aqueous species SbCl$_4$(H$_2$O)⁻, distorted square pyramid, spin multiplicity 1 by ωB97M-V/SMD//B3LYP-D4 with no outer waters -> lowest Wiberg bond order from Sb to Cl 0.47, highest Wiberg bond order from Sb to Cl 0.75, Wiberg bond order from Sb to water 0.12